Simulation summary

Crystal & Space group & System & Theory & Remark & Minimum incident H ion energy to transfer the threshold displacement energy (any surviving defect) [eV] & Minimum incident He ion energy to transfer the threshold displacement energy (any surviving defect) [eV] & Minimum incident B ion energy to transfer the threshold displacement energy (any surviving defect) [eV] & Minimum incident F ion energy to transfer the threshold displacement energy (any surviving defect) [eV] & Minimum incident Ar ion energy to transfer the threshold displacement energy (any surviving defect) [eV] & Minimum incident As ion energy to transfer the threshold displacement energy (any surviving defect) [eV] \\
\hline
boron nitride (BN) & F-43m, no. 216 & B primary knock-on atom (PKA), PKA bonded to 4 N, 184-atom supercell, T = 0 K, recoil about 3° off [-1-1-1] and 68° from the direction to a bonded neighbor, impact parameter 0.2 Å with the N atom 4.7 Å ahead & r²SCAN molecular dynamics & not checked against measurements; from the kinematics of one head-on collision with a free atom & 189 & 74.8 & 59.0 & 63.8 & 88.0 & 134 \\
aluminum arsenide (AlAs) & F-43m, no. 216 & Al primary knock-on atom (PKA), 144-atom simulation box at 0 K, 4 bonded As neighbours, impulse along [1 1 0.17] at 28° to the direction towards one of them, Al atom 4.0 Å forward along the recoil axis and 0.5 Å off it & r²SCAN molecular dynamics & not checked against measurements; from the kinematics of one head-on collision with a free atom & 118 & 36.4 & 20.1 & 16.9 & 17.0 & 21.1 \\